Relaxed structures from a DFT study of the reaction SiCl3* → SiCl2* + Cl* (further dissociation; following Si2Cl6 → SiCl3* + SiCl3*; the grafted Si is bonded to one Si of the surface; SiCl3 = trichlorosilyl) on bare Si(100), with buckled dimers (p(2×2))

They can include metastable forms and reference structures, such as a clean host or a free molecule. Learned potentials proposed many of the starting structures, and made any amorphous part.

A slab (Cl6H16Si58), relaxed in r2SCAN+rVV10 with the first 32 atoms held:
80
Lattice="10.8715 0 0 0 10.8715 0 0 0 25" pbc="T T F"
H 0.814 0.797 6.007
H 6.227 0.815 6
H 1.92 1.904 6.007
H 7.338 1.927 6
H 3.515 3.532 6.007
H 8.969 3.509 6
H 4.622 4.638 6.007
H 10.08 4.62 6
H 6.25 6.233 6.007
H 0.791 6.251 6
H 7.356 7.339 6.007
H 1.903 7.362 6
H 3.533 8.945 6
H 8.951 8.968 6.007
H 4.644 10.056 6
H 10.057 10.074 6.007
Si 0 0 6.928
Si 5.436 0 6.928
Si 2.718 2.718 6.928
Si 8.154 2.718 6.928
Si 0 5.436 6.928
Si 5.436 5.436 6.928
Si 2.718 8.154 6.928
Si 8.154 8.154 6.928
Si 4.077 1.359 8.287
Si 9.513 1.359 8.287
Si 1.359 4.077 8.287
Si 6.795 4.077 8.287
Si 4.077 6.795 8.287
Si 9.513 6.795 8.287
Si 1.359 9.513 8.287
Si 6.795 9.513 8.287
Si 8.117 0.032 9.645
Si 5.46 2.695 9.649
Si 10.849 2.732 9.645
Si 8.179 5.404 9.64
Si 2.7 5.462 9.646
Si 0.023 8.135 9.642
Si 5.405 8.188 9.639
Si 2.752 10.842 9.645
Si 1.365 1.344 10.91
Si 4.082 4.085 10.924
Si 6.79 6.796 10.887
Si 9.499 9.513 10.902
Si 6.777 1.355 11.108
Si 9.505 4.057 11.089
Si 1.372 6.812 11.083
Si 4.095 9.523 11.109
Si 2.759 2.675 12.233
Si 5.464 5.435 12.236
Si 8.128 8.162 12.204
Si 10.868 10.853 12.233
Si 8.141 2.712 12.511
Si 0.004 5.442 12.45
Si 2.72 8.169 12.507
Si 5.431 0.005 12.551
Si 9.49 1.187 13.743
Si 1.422 4.02 13.71
Si 9.424 6.845 13.687
Si 6.952 9.47 13.747
Si 3.977 1.437 13.803
Si 6.665 4.114 13.756
Si 4.191 6.763 13.753
Si 1.367 9.664 13.782
Si 0.691 1.944 14.444
Si 3.507 4.669 14.515
Si 10.171 8.893 14.512
Si 7.656 5.913 14.929
Si 6.012 7.668 14.955
Si 2.288 0.464 15.176
Si 5.039 3.09 15.16
Si 8.573 10.434 15.205
Cl 9.336 3.285 16.618
Si 8.5 5.141 16.966
Si 5.519 8.395 17.119
Cl 4.935 10.357 17.064
Cl 10.022 6.322 17.672
Cl 4.012 7.285 17.952
Cl 7.152 8.344 18.344
Cl 7.099 4.844 18.413

A slab (Cl6H16Si58), relaxed in r2SCAN+rVV10 with the first 32 atoms held:
80
Lattice="10.8715 0 0 0 10.8715 0 0 0 25" pbc="T T F"
H 0.814 0.797 6.007
H 6.227 0.815 6
H 1.92 1.904 6.007
H 7.338 1.927 6
H 3.515 3.532 6.007
H 8.969 3.509 6
H 4.622 4.638 6.007
H 10.08 4.62 6
H 6.25 6.233 6.007
H 0.791 6.251 6
H 7.356 7.339 6.007
H 1.903 7.362 6
H 3.533 8.945 6
H 8.951 8.968 6.007
H 4.644 10.056 6
H 10.057 10.074 6.007
Si 0 0 6.928
Si 5.436 0 6.928
Si 2.718 2.718 6.928
Si 8.154 2.718 6.928
Si 0 5.436 6.928
Si 5.436 5.436 6.928
Si 2.718 8.154 6.928
Si 8.154 8.154 6.928
Si 4.077 1.359 8.287
Si 9.513 1.359 8.287
Si 1.359 4.077 8.287
Si 6.795 4.077 8.287
Si 4.077 6.795 8.287
Si 9.513 6.795 8.287
Si 1.359 9.513 8.287
Si 6.795 9.513 8.287
Si 8.134 0.019 9.648
Si 5.477 2.682 9.645
Si 10.835 2.75 9.646
Si 8.18 5.405 9.639
Si 2.701 5.45 9.641
Si 0.023 8.124 9.645
Si 5.407 8.189 9.64
Si 2.737 10.861 9.647
Si 1.35 1.375 10.914
Si 4.093 4.072 10.904
Si 6.797 6.798 10.887
Si 9.512 9.502 10.922
Si 6.815 1.358 11.106
Si 9.493 4.068 11.109
Si 1.353 6.775 11.082
Si 4.083 9.534 11.091
Si 10.834 0.037 12.235
Si 2.725 2.731 12.235
Si 5.463 5.428 12.205
Si 8.128 8.154 12.233
Si 5.451 0.004 12.512
Si 8.158 2.71 12.549
Si 0.002 5.42 12.504
Si 2.717 8.146 12.452
Si 4.104 1.528 13.747
Si 6.64 4.12 13.747
Si 4.169 6.745 13.692
Si 9.405 6.828 13.747
Si 1.3 9.567 13.714
Si 9.604 1.268 13.799
Si 1.355 3.929 13.78
Si 6.932 9.475 13.756
Si 2.033 0.77 14.446
Si 3.423 4.694 14.513
Si 10.083 8.922 14.516
Si 5.943 7.675 14.929
Si 7.587 5.92 14.951
Si 0.429 2.248 15.152
Si 5.021 3.155 15.208
Si 8.548 10.497 15.173
Cl 4.281 10.298 16.638
Cl 8.676 3.219 17.036
Si 5.125 8.445 16.977
Si 8.115 5.187 17.106
Cl 3.619 7.257 17.704
Cl 9.661 6.272 17.898
Cl 6.518 5.252 18.374
Cl 6.551 8.742 18.4

A slab (Cl6H16Si58), relaxed in r2SCAN+rVV10 with the first 32 atoms held:
80
Lattice="10.8715 0 0 0 10.8715 0 0 0 25" pbc="T T F"
H 0.814 0.797 6.007
H 6.227 0.815 6
H 1.92 1.904 6.007
H 7.338 1.927 6
H 3.515 3.532 6.007
H 8.969 3.509 6
H 4.622 4.638 6.007
H 10.08 4.62 6
H 6.25 6.233 6.007
H 0.791 6.251 6
H 7.356 7.339 6.007
H 1.903 7.362 6
H 3.533 8.945 6
H 8.951 8.968 6.007
H 4.644 10.056 6
H 10.057 10.074 6.007
Si 0 0 6.928
Si 5.436 0 6.928
Si 2.718 2.718 6.928
Si 8.154 2.718 6.928
Si 0 5.436 6.928
Si 5.436 5.436 6.928
Si 2.718 8.154 6.928
Si 8.154 8.154 6.928
Si 4.077 1.359 8.287
Si 9.513 1.359 8.287
Si 1.359 4.077 8.287
Si 6.795 4.077 8.287
Si 4.077 6.795 8.287
Si 9.513 6.795 8.287
Si 1.359 9.513 8.287
Si 6.795 9.513 8.287
Si 8.146 0.007 9.648
Si 5.48 2.678 9.645
Si 10.824 2.765 9.642
Si 8.172 5.417 9.642
Si 2.702 5.45 9.641
Si 0.037 8.113 9.647
Si 5.395 8.196 9.639
Si 2.725 10.865 9.645
Si 1.331 1.384 10.903
Si 4.094 4.068 10.899
Si 6.785 6.814 10.889
Si 9.529 9.49 10.923
Si 6.825 1.345 11.097
Si 9.494 4.091 11.11
Si 1.365 6.767 11.097
Si 4.061 9.531 11.09
Si 0.001 0.004 12.244
Si 2.72 2.725 12.218
Si 5.463 5.424 12.204
Si 8.177 8.111 12.234
Si 5.437 0.005 12.489
Si 8.156 2.715 12.526
Si 10.866 5.433 12.526
Si 2.705 8.16 12.484
Si 4.08 1.511 13.73
Si 6.647 4.112 13.737
Si 4.171 6.74 13.698
Si 6.861 9.412 13.716
Si 9.679 1.37 13.79
Si 1.354 3.914 13.764
Si 9.477 6.914 13.786
Si 1.213 9.503 13.759
Si 2.04 0.682 14.47
Si 3.421 4.681 14.49
Si 8.919 10.167 14.52
Si 7.677 5.872 14.936
Si 5.987 7.59 14.943
Si 0.489 2.25 15.22
Si 5.01 3.147 15.177
Si 10.451 8.567 15.209
Cl 4.335 10.266 16.621
Cl 8.365 2.945 16.891
Si 5.246 8.448 16.979
Si 8.156 4.985 17.056
Cl 9.905 5.721 17.816
Cl 3.837 7.28 17.886
Cl 6.806 8.839 18.236
Cl 6.671 5.268 18.427

A slab (Cl6H16Si58), relaxed in r2SCAN+rVV10 with the first 32 atoms held:
80
Lattice="10.8715 0 0 0 10.8715 0 0 0 25" pbc="T T F"
H 0.814 0.798 6.007
H 6.227 0.815 6
H 1.92 1.904 6.007
H 7.338 1.927 6
H 3.515 3.532 6.007
H 8.969 3.509 6
H 4.622 4.638 6.007
H 10.08 4.62 6
H 6.25 6.233 6.007
H 0.791 6.251 6
H 7.356 7.339 6.007
H 1.903 7.362 6
H 3.533 8.945 6
H 8.951 8.968 6.007
H 4.644 10.056 6
H 10.057 10.074 6.007
Si 0 0 6.928
Si 5.436 0 6.928
Si 2.718 2.718 6.928
Si 8.154 2.718 6.928
Si 0 5.436 6.928
Si 5.436 5.436 6.928
Si 2.718 8.154 6.928
Si 8.154 8.154 6.928
Si 4.077 1.359 8.287
Si 9.513 1.359 8.287
Si 1.359 4.077 8.287
Si 6.795 4.077 8.287
Si 4.077 6.795 8.287
Si 9.513 6.795 8.287
Si 1.359 9.513 8.287
Si 6.795 9.513 8.287
Si 8.149 0.006 9.645
Si 5.478 2.677 9.636
Si 10.833 2.763 9.645
Si 8.16 5.43 9.647
Si 2.7 5.454 9.641
Si 0.047 8.105 9.642
Si 5.395 8.192 9.646
Si 2.732 10.855 9.64
Si 1.351 1.374 10.899
Si 4.095 4.067 10.888
Si 6.773 6.814 10.921
Si 9.537 9.484 10.904
Si 6.812 1.343 11.088
Si 9.499 4.108 11.094
Si 1.373 6.777 11.109
Si 4.049 9.518 11.097
Si 0.008 0.002 12.217
Si 2.707 2.744 12.203
Si 5.395 5.46 12.228
Si 8.155 8.156 12.245
Si 8.161 2.718 12.485
Si 10.869 5.438 12.526
Si 2.714 8.147 12.526
Si 5.441 10.858 12.482
Si 9.668 1.363 13.725
Si 4.022 1.451 13.699
Si 1.394 3.928 13.736
Si 6.696 4.143 13.707
Si 4.194 6.756 13.784
Si 9.52 6.96 13.791
Si 6.782 9.367 13.761
Si 1.194 9.507 13.766
Si 1.961 0.704 14.489
Si 7.447 6.197 14.522
Si 8.829 10.201 14.467
Si 4.878 3.267 14.94
Si 3.158 4.953 14.935
Si 0.427 2.293 15.178
Si 5.845 7.73 15.207
Si 10.394 8.65 15.217
Cl 7.636 1.759 16.626
Cl 0.259 5.685 16.905
Si 5.767 2.558 16.974
Si 2.288 5.39 17.068
Cl 4.673 1.081 17.863
Cl 3.086 7.068 17.913
Cl 6.065 4.128 18.245
Cl 2.505 3.825 18.361

A slab (Cl6H16Si58), relaxed in r2SCAN+rVV10 with the first 32 atoms held:
80
Lattice="10.8715 0 0 0 10.8715 0 0 0 25" pbc="T T F"
H 0.814 0.798 6.007
H 6.227 0.815 6
H 1.92 1.904 6.007
H 7.338 1.927 6
H 3.515 3.532 6.007
H 8.969 3.509 6
H 4.622 4.638 6.007
H 10.08 4.62 6
H 6.25 6.233 6.007
H 0.791 6.251 6
H 7.356 7.339 6.007
H 1.903 7.362 6
H 3.533 8.945 6
H 8.951 8.968 6.007
H 4.644 10.056 6
H 10.057 10.074 6.007
Si 0 0 6.928
Si 5.436 0 6.928
Si 2.718 2.718 6.928
Si 8.154 2.718 6.928
Si 0 5.436 6.928
Si 5.436 5.436 6.928
Si 2.718 8.154 6.928
Si 8.154 8.154 6.928
Si 4.077 1.359 8.287
Si 9.513 1.359 8.287
Si 1.359 4.077 8.287
Si 6.795 4.077 8.287
Si 4.077 6.795 8.287
Si 9.513 6.795 8.287
Si 1.359 9.513 8.287
Si 6.795 9.513 8.287
Si 8.142 0.015 9.649
Si 5.47 2.687 9.642
Si 10.836 2.752 9.64
Si 8.178 5.418 9.642
Si 2.692 5.458 9.644
Si 0.03 8.119 9.647
Si 5.415 8.178 9.64
Si 2.727 10.858 9.643
Si 1.348 1.379 10.916
Si 4.094 4.083 10.899
Si 6.798 6.798 10.916
Si 9.518 9.493 10.924
Si 6.814 1.361 11.093
Si 9.509 4.084 11.09
Si 1.351 6.777 11.105
Si 4.066 9.513 11.064
Si 10.858 0.006 12.245
Si 2.705 2.756 12.215
Si 5.462 5.419 12.222
Si 8.181 8.131 12.266
Si 8.139 2.75 12.507
Si 10.862 5.42 12.525
Si 2.75 8.13 12.474
Si 5.427 10.864 12.457
Si 4.029 1.46 13.688
Si 4.196 6.709 13.707
Si 6.783 9.384 13.718
Si 1.314 9.541 13.726
Si 9.659 1.408 13.754
Si 1.395 3.942 13.762
Si 6.777 4.244 13.76
Si 9.331 6.732 13.79
Si 1.983 0.746 14.531
Si 8.75 10.295 14.501
Si 10.315 8.625 14.746
Si 4.943 3.262 14.888
Si 3.217 4.939 14.908
Si 6.03 7.516 14.964
Si 0.418 2.322 15.211
Si 7.727 5.813 15.274
Cl 5.326 8.221 16.807
Cl 7.263 1.467 16.948
Cl 1.488 7.376 16.905
Si 5.456 2.455 17.009
Si 2.711 5.693 17.081
Cl 4.045 1.107 17.642
Cl 1.653 4.258 18.112
Cl 5.609 3.931 18.413

A slab (Cl6H16Si58), relaxed in r2SCAN+rVV10 with the first 32 atoms held:
80
Lattice="10.8715 0 0 0 10.8715 0 0 0 25" pbc="T T F"
H 0.814 0.798 6.007
H 6.227 0.815 6
H 1.92 1.904 6.007
H 7.338 1.927 6
H 3.515 3.532 6.007
H 8.969 3.509 6
H 4.622 4.638 6.007
H 10.08 4.62 6
H 6.25 6.233 6.007
H 0.791 6.251 6
H 7.356 7.339 6.007
H 1.903 7.362 6
H 3.533 8.945 6
H 8.951 8.968 6.007
H 4.644 10.056 6
H 10.057 10.074 6.007
Si 0 0 6.928
Si 5.436 0 6.928
Si 2.718 2.718 6.928
Si 8.154 2.718 6.928
Si 0 5.436 6.928
Si 5.436 5.436 6.928
Si 2.718 8.154 6.928
Si 8.154 8.154 6.928
Si 4.077 1.359 8.287
Si 9.513 1.359 8.287
Si 1.359 4.077 8.287
Si 6.795 4.077 8.287
Si 4.077 6.795 8.287
Si 9.513 6.795 8.287
Si 1.359 9.513 8.287
Si 6.795 9.513 8.287
Si 8.148 0.006 9.646
Si 5.478 2.677 9.638
Si 10.834 2.762 9.645
Si 8.161 5.429 9.648
Si 2.699 5.455 9.641
Si 0.046 8.107 9.643
Si 5.395 8.191 9.646
Si 2.733 10.855 9.641
Si 1.353 1.376 10.899
Si 4.095 4.067 10.887
Si 6.771 6.813 10.922
Si 9.538 9.485 10.906
Si 6.812 1.342 11.089
Si 9.501 4.108 11.095
Si 1.374 6.777 11.11
Si 4.049 9.518 11.097
Si 0.009 0.004 12.216
Si 2.708 2.746 12.205
Si 5.392 5.46 12.23
Si 8.153 8.157 12.245
Si 8.16 2.72 12.483
Si -0.001 5.438 12.528
Si 2.714 8.148 12.528
Si 5.44 10.858 12.484
Si 9.664 1.363 13.723
Si 4.022 1.452 13.701
Si 1.397 3.929 13.74
Si 6.697 4.144 13.707
Si 4.196 6.758 13.787
Si 9.521 6.963 13.789
Si 6.779 9.368 13.764
Si 1.197 9.512 13.767
Si 1.961 0.708 14.496
Si 7.448 6.201 14.517
Si 8.827 10.202 14.47
Si 4.884 3.266 14.94
Si 3.164 4.951 14.938
Si 0.421 2.295 15.178
Si 5.846 7.73 15.214
Si 10.395 8.652 15.211
Cl 7.666 1.799 16.62
Cl 0.304 5.734 16.95
Si 5.771 2.538 16.971
Si 2.317 5.343 17.088
Cl 4.711 1.005 17.809
Cl 3.192 6.937 18.016
Cl 2.471 3.703 18.298
Cl 6.016 4.076 18.29

A slab (Cl6H16Si58), relaxed in r2SCAN+rVV10 with the first 32 atoms held:
80
Lattice="10.8715 0 0 0 10.8715 0 0 0 25" pbc="T T F"
H 0.814 0.798 6.007
H 6.227 0.815 6
H 1.92 1.904 6.007
H 7.338 1.927 6
H 3.515 3.532 6.007
H 8.969 3.509 6
H 4.622 4.638 6.007
H 10.08 4.62 6
H 6.25 6.233 6.007
H 0.791 6.251 6
H 7.356 7.339 6.007
H 1.903 7.362 6
H 3.533 8.945 6
H 8.951 8.968 6.007
H 4.644 10.056 6
H 10.057 10.074 6.007
Si 0 0 6.928
Si 5.436 0 6.928
Si 2.718 2.718 6.928
Si 8.154 2.718 6.928
Si 0 5.436 6.928
Si 5.436 5.436 6.928
Si 2.718 8.154 6.928
Si 8.154 8.154 6.928
Si 4.077 1.359 8.287
Si 9.513 1.359 8.287
Si 1.359 4.077 8.287
Si 6.795 4.077 8.287
Si 4.077 6.795 8.287
Si 9.513 6.795 8.287
Si 1.359 9.513 8.287
Si 6.795 9.513 8.287
Si 8.152 0.009 9.648
Si 5.496 2.675 9.632
Si 10.837 2.757 9.637
Si 2.694 5.46 9.638
Si 5.394 8.186 9.646
Si 2.738 10.828 9.641
Si 8.142 5.43 9.652
Si 0.034 8.143 9.654
Si 1.34 1.344 10.875
Si 4.107 4.068 10.859
Si 6.743 6.803 10.943
Si 9.534 9.524 10.954
Si 6.826 1.335 11.094
Si 9.496 4.102 11.077
Si 1.378 6.814 11.092
Si 4.056 9.492 11.116
Si 2.788 2.651 12.108
Si 8.151 8.142 12.243
Si 0.007 0.051 12.291
Si 5.332 5.463 12.263
Si 8.163 2.734 12.495
Si 10.863 5.466 12.455
Si 5.467 10.831 12.482
Si 2.704 8.141 12.576
Si 1.502 3.97 13.481
Si 4.032 1.402 13.672
Si 6.666 4.143 13.677
Si 9.62 1.403 13.844
Si 9.517 6.944 13.778
Si 6.798 9.34 13.763
Si 1.22 9.582 13.782
Si 4.14 6.717 13.897
Si 7.441 6.172 14.514
Si 8.84 10.179 14.524
Si 2.243 0.514 14.905
Si 0.667 2.329 14.936
Si 4.91 3.187 14.927
Si 3.11 4.796 15.005
Si 5.86 7.711 15.227
Si 10.42 8.637 15.181
Si 1.386 3.977 16.521
Cl 10.804 5.45 16.623
Cl 6.408 0.469 16.788
Cl 2.791 0.055 16.856
Si 6.046 2.493 16.869
Cl 7.911 3.383 16.911
Cl 1.743 3.432 18.464
Cl 5.165 2.913 18.649

A slab (Cl6H16Si58), relaxed in r2SCAN+rVV10 with the first 32 atoms held:
80
Lattice="10.8715 0 0 0 10.8715 0 0 0 25" pbc="T T F"
H 0.814 0.798 6.007
H 6.227 0.815 6
H 1.92 1.904 6.007
H 7.338 1.927 6
H 3.515 3.532 6.007
H 8.969 3.509 6
H 4.622 4.638 6.007
H 10.08 4.62 6
H 6.25 6.233 6.007
H 0.791 6.251 6
H 7.356 7.339 6.007
H 1.903 7.362 6
H 3.533 8.945 6
H 8.951 8.968 6.007
H 4.644 10.056 6
H 10.057 10.074 6.007
Si 0 0 6.928
Si 5.436 0 6.928
Si 2.718 2.718 6.928
Si 8.154 2.718 6.928
Si 0 5.436 6.928
Si 5.436 5.436 6.928
Si 2.718 8.154 6.928
Si 8.154 8.154 6.928
Si 4.077 1.359 8.287
Si 9.513 1.359 8.287
Si 1.359 4.077 8.287
Si 6.795 4.077 8.287
Si 4.077 6.795 8.287
Si 9.513 6.795 8.287
Si 1.359 9.513 8.287
Si 6.795 9.513 8.287
Si 5.469 2.665 9.634
Si 10.854 2.749 9.642
Si 8.202 5.412 9.633
Si 2.687 5.467 9.635
Si 5.399 8.194 9.635
Si 2.73 0.005 9.652
Si 0.002 8.132 9.66
Si 8.143 10.862 9.661
Si 1.352 1.391 10.944
Si 4.049 4.032 10.864
Si 6.811 6.805 10.861
Si 9.5 9.487 10.998
Si 6.8 1.322 11.089
Si 9.547 4.093 11.093
Si 1.352 6.805 11.085
Si 4.068 9.535 11.081
Si 5.471 5.384 12.07
Si 2.715 2.756 12.282
Si 8.068 8.12 12.329
Si 0.043 10.855 12.272
Si 8.207 2.674 12.435
Si 5.399 0.021 12.522
Si 0.045 5.434 12.534
Si 2.681 8.201 12.464
Si 4.18 6.684 13.463
Si 6.733 4.08 13.593
Si 9.659 1.337 13.747
Si 3.914 1.406 13.754
Si 9.545 6.909 13.813
Si 1.354 9.672 13.806
Si 1.483 4.046 13.854
Si 6.742 9.423 13.85
Si 8.835 10.182 14.526
Si 7.561 6.006 14.561
Si 4.961 3.224 14.858
Si 0.643 2.151 15.004
Si 3.392 5.041 14.951
Si 5.789 7.529 14.958
Si 10.46 8.669 15.052
Si 2.322 0.452 15.216
Si 4.179 6.669 16.54
Cl 6.437 0.612 16.813
Cl 2.736 8.113 16.795
Si 5.738 2.55 16.949
Cl 10.831 2.766 16.876
Cl 7.33 3.692 17.557
Cl 4.284 2.559 18.375
Cl 4.831 6.151 18.412

A slab (Cl6H16Si58), relaxed in r2SCAN+rVV10 with the first 32 atoms held:
80
Lattice="10.8715 0 0 0 10.8715 0 0 0 25" pbc="T T F"
H 0.814 0.798 6.007
H 6.227 0.815 6
H 1.92 1.904 6.007
H 7.338 1.927 6
H 3.515 3.532 6.007
H 8.969 3.509 6
H 4.622 4.638 6.007
H 10.08 4.62 6
H 6.25 6.233 6.007
H 0.791 6.251 6
H 7.356 7.339 6.007
H 1.903 7.362 6
H 3.533 8.945 6
H 8.951 8.968 6.007
H 4.644 10.056 6
H 10.057 10.074 6.007
Si 0 0 6.928
Si 5.436 0 6.928
Si 2.718 2.718 6.928
Si 8.154 2.718 6.928
Si 0 5.436 6.928
Si 5.436 5.436 6.928
Si 2.718 8.154 6.928
Si 8.154 8.154 6.928
Si 4.077 1.359 8.287
Si 9.513 1.359 8.287
Si 1.359 4.077 8.287
Si 6.795 4.077 8.287
Si 4.077 6.795 8.287
Si 9.513 6.795 8.287
Si 1.359 9.513 8.287
Si 6.795 9.513 8.287
Si 8.136 0.017 9.645
Si 5.476 2.659 9.631
Si 8.203 5.417 9.636
Si 2.695 5.454 9.639
Si 0.016 8.121 9.649
Si 5.408 8.19 9.638
Si 2.709 0.015 9.659
Si 10.843 2.747 9.652
Si 4.08 4.035 10.866
Si 6.816 6.807 10.88
Si 9.49 9.493 10.931
Si 1.329 1.393 10.988
Si 6.814 1.341 11.102
Si 9.539 4.094 11.098
Si 1.346 6.78 11.089
Si 4.059 9.542 11.056
Si 5.519 5.343 12.104
Si 2.695 2.8 12.292
Si 8.139 8.14 12.282
Si 10.84 10.828 12.291
Si 2.734 8.152 12.427
Si 8.156 2.747 12.476
Si 5.413 10.865 12.493
Si 0.013 5.443 12.55
Si 4.234 6.668 13.458
Si 4.05 1.5 13.731
Si 6.83 4.252 13.711
Si 9.637 1.427 13.776
Si 9.352 6.792 13.761
Si 6.716 9.357 13.804
Si 1.318 9.522 13.777
Si 1.453 4.046 13.886
Si 2.006 0.748 14.539
Si 8.705 10.32 14.498
Si 5.009 3.321 14.89
Si 5.971 7.355 14.917
Si 10.321 8.618 14.904
Si 3.367 5.086 14.966
Si 0.446 2.319 15.206
Si 7.785 5.79 15.238
Si 4.252 6.775 16.479
Cl 2.918 8.358 16.63
Cl 5.896 0.373 16.718
Si 5.434 2.378 16.985
Cl 10.415 8.391 16.959
Cl 6.983 3.175 18.034
Cl 3.725 2.428 18.109
Cl 4.743 6.22 18.396

A slab (Cl6H16Si58), relaxed in r2SCAN+rVV10 with the first 32 atoms held:
80
Lattice="10.8715 0 0 0 10.8715 0 0 0 25" pbc="T T F"
H 0.814 0.798 6.007
H 6.227 0.815 6
H 1.92 1.904 6.007
H 7.338 1.927 6
H 3.515 3.532 6.007
H 8.969 3.509 6
H 4.622 4.638 6.007
H 10.08 4.62 6
H 6.25 6.233 6.007
H 0.791 6.251 6
H 7.356 7.339 6.007
H 1.903 7.362 6
H 3.533 8.945 6
H 8.951 8.968 6.007
H 4.644 10.056 6
H 10.057 10.074 6.007
Si 0 0 6.928
Si 5.436 0 6.928
Si 2.718 2.718 6.928
Si 8.154 2.718 6.928
Si 0 5.436 6.928
Si 5.436 5.436 6.928
Si 2.718 8.154 6.928
Si 8.154 8.154 6.928
Si 4.077 1.359 8.287
Si 9.513 1.359 8.287
Si 1.359 4.077 8.287
Si 6.795 4.077 8.287
Si 4.077 6.795 8.287
Si 9.513 6.795 8.287
Si 1.359 9.513 8.287
Si 6.795 9.513 8.287
Si 8.152 0.009 9.647
Si 5.495 2.675 9.632
Si 10.836 2.757 9.637
Si 2.694 5.461 9.637
Si 5.393 8.186 9.646
Si 2.738 10.828 9.641
Si 8.142 5.43 9.652
Si 0.035 8.143 9.654
Si 1.34 1.345 10.874
Si 4.107 4.069 10.858
Si 6.743 6.803 10.942
Si 9.534 9.525 10.953
Si 6.825 1.335 11.094
Si 9.496 4.102 11.076
Si 1.378 6.813 11.092
Si 4.056 9.492 11.116
Si 2.789 2.653 12.107
Si 8.151 8.142 12.241
Si 0.008 0.051 12.29
Si 5.332 5.464 12.264
Si 8.163 2.734 12.494
Si 10.863 5.465 12.454
Si 5.467 10.831 12.481
Si 2.705 8.142 12.576
Si 1.501 3.97 13.481
Si 4.032 1.403 13.669
Si 6.665 4.142 13.677
Si 9.62 1.403 13.842
Si 9.517 6.945 13.775
Si 6.798 9.34 13.761
Si 1.221 9.582 13.78
Si 4.138 6.717 13.898
Si 7.442 6.172 14.511
Si 8.841 10.178 14.52
Si 2.244 0.514 14.903
Si 0.666 2.327 14.935
Si 4.908 3.187 14.926
Si 3.108 4.795 15.005
Si 5.862 7.709 15.225
Si 10.42 8.636 15.178
Si 1.382 3.976 16.521
Cl 10.801 5.449 16.617
Cl 6.432 0.478 16.775
Cl 2.801 0.052 16.851
Si 6.041 2.497 16.872
Cl 7.891 3.412 16.933
Cl 1.731 3.432 18.466
Cl 5.141 2.883 18.649
